Calculated properties

BaCdOS (P6_3mc) | PBEsol | modulus of rigidity (Hill average) 21.97 GPa | Young's modulus (Voigt–Reuss–Hill average) 58.36 GPa | C11 96.04 GPa | C12 51.40 GPa | C13 41.64 GPa
BeHgZnS3 (Imm2), -1.5% (100) biaxial strain | PBEsol (remark: without LO-TO splitting) | highest optical phonon frequency at Γ 543 cm-1
Ba2NF (R-3m) | RPA@r2SCAN | heat of formation -1.89 eV/atom
HfTa2Nb2 (C2/m) | LDA | DOS near E_F (about ±0.2 eV) 1.473 states/eV per atom
Ag3TeF (R3) | SevenNet-0 (machine-learned potential) | heat of formation -0.43 eV/atom
1T-TaS2 (P-3m1) | sX-LDA | DOS near E_F (about ±0.2 eV) 0.405 states/eV per atom | average v_F 6.400 10⁵ m/s
CuAgCoBr4 (I-4), +3% uniaxial strain along [110], other dimensions held | r2SCAN | magnetic moment 0.43 Bohr magnetons per atom
ordered TaVGe0.5Si0.5 (P4mm) | AM05 | heat of formation -0.54 eV/atom
B2 RhIn, -2% (001) biaxial strain | r2SCAN | minimum optical phonon frequency ω_min at the Γ point (imaginary modes negative) 170.7 cm-1
AgTeF6 (Fm-3m), +0.8% biaxial strain in the (111) plane | HSE06 | atomic volume 20.9 Å³/atom
In2Ga3BP6 (Pmm2) | GFN1-xTB (tight binding) (remark: without LO-TO splitting) | highest optical phonon frequency at Γ 566 cm-1
HfLuB4 (Pmmm) | PBEsol | elastic Debye temperature θ_D 685.2 K
Hg2SeTe (Pmmn) | sX-LDA | calculated E_gap 0.00 eV
FeCr2S4 (C2/m), -2.4% (001) biaxial strain | r2SCAN | DOS near E_F (about ±0.2 eV) 0.533 states/eV per atom | energy difference ΔE with respect to the unstrained lattice 14.10 meV/atom | average in-plane stress (σ_xx + σ_yy)/2 (tensile > 0) -7.367 GPa
Ce2PdZnO6 (R-3) | r2SCAN (remark: doubtful: the gap is so narrow that the bands may be inverted) | direction-averaged hole mass m_h (harmonic mean) 1.441 m_0
zinc-blende AlAs (F-43m) | r2SCAN | unit-cell edge length a 5.677 Å | mass per unit volume 3.700 g cm⁻³ | average nearest-neighbor distance ⟨d_NN⟩ 2.458 Å | minimum first-shell distance around Al 2.458 Å | longest center-to-vertex distance in the Al coordination polyhedron 2.458 Å [lab value: a = 5.662 Å (sphalerite, 298 K), density 3.7 g/cm³ (zincblende, 298 K)]
Ca4BiSeSI (I-4m2) | r2SCAN | calculated E_gap 1.44 eV
BaAs2Bi (C2/m) | PET-OMAD-S (machine-learned potential) | atomic volume 30.5 Å³/atom
WPt (Pmma) | r2SCAN | average v_F 4.257 10⁵ m/s | modulus of rigidity (Hill average) 158.7 GPa | Young's modulus (Voigt–Reuss–Hill average) 409.0 GPa | polycrystalline Poisson's ratio ν (Hill average) 0.288 | polycrystalline longitudinal elastic wave velocity v_l 5.097 km/s | isotropic aggregate V_S 2.779 km/s
Tl2SnTe (I-42d) | PET-OMat-S (machine-learned potential) (remark: without LO-TO splitting) | highest optical phonon frequency at Γ 145 cm-1
ZrNi2P2 (I4/mmm) | MACE-MPA-0 (machine-learned potential) (remark: without LO-TO splitting) | highest optical phonon frequency at Γ 418 cm-1
BaCuGa (P4/nmm) | r2SCAN (remark: doubtful: it relaxed to a cell whose proportions differ from the given one's by over 8%) | atomic volume 29.5 Å³/atom
ordered MgAs0.5P3.5 (P1), +2% (001) biaxial strain | PBEsol+D3(BJ) | calculated direct band gap 0.585 eV
Ta6PtSn (Pm-3) | LDA (remark: doubtful: the average over energy may be far from the value at the Fermi level itself, and can even change the other way) | DOS near E_F (about ±0.2 eV) 1.328 states/eV per atom
IrIn2 (P-62m) | r2SCAN | atomic volume 19.4 Å³/atom
hcp Sn (P63/mmc) | AM05 | DOS near E_F (about ±0.2 eV) 0.491 states/eV per atom | Drude ħω_p (rms average over x, y and z) 10.42 eV | ab-plane unscreened plasma frequency 10.30 eV | Drude plasma energy ħω_p along the c axis 10.66 eV | (ρλ)_avg over directions 6.799 10⁻¹⁶ Ω m² | ab-plane ρ × λ 6.972 10⁻¹⁶ Ω m²
La2AgSi3 (P-6m2) | HSE06 | calculated E_gap 0.00 eV
Pd3Au (I4/mmm), -2.25% (100) biaxial strain | r2SCAN | atomic volume 15.4 Å³/atom
Sc2AsTe (R-3m) | HSE06 | DOS near E_F (about ±0.2 eV) 0.375 states/eV per atom | average v_F 5.784 10⁵ m/s
Sn2PbS2I2 (C2/m) | r2SCAN | mass per unit volume 5.051 g cm⁻³ | average nearest-neighbor distance ⟨d_NN⟩ 2.823 Å | unit-cell edge length a 13.73 Å | unit-cell parameter b 4.267 Å | cell parameter along the c axis 8.665 Å | interaxial angle β in the conventional cell 98.99 deg
LaCo3Al2 (P6/mmm) | PBEsol | magnetic moment 0.12 Bohr magnetons per atom
CsCuCdSe2 (Cmme) | PBEsol | heat of formation -0.65 eV/atom